First-principles data

[transition-state theory on r2SCAN+rVV10] a-SiO2 (4.1 OH/nm²), reaction W(CO)6 → W(CO)5* + CO at a full inhibitor layer of (dimethylamino)trimethylsilane (bound by SiMe3(NMe2) + H* → SiC3H9* + C2H7N; 2.8 per nm²), 1.45 nm² surface unit cell, gas-phase pressure of 10 Pa (remark: not checked against measurements; an unconfirmed saddle; one patch of a glass that a learned potential made; the slab has a lower form; with estimated vibrations): Arrhenius activation energy of the reaction from the adsorbed state (250 °C) = 2.18 eV, log10 of the prefactor of the reaction from the adsorbed state in s⁻¹ (250 °C) = 12.1, log10 of the rate constant of the reaction from the adsorbed state in s⁻¹ (250 °C) = -8.9, log10 of the reverse rate constant in s⁻¹ (250 °C) = 7.4, log10 of the reaction probability per collision (250 °C) = -21.2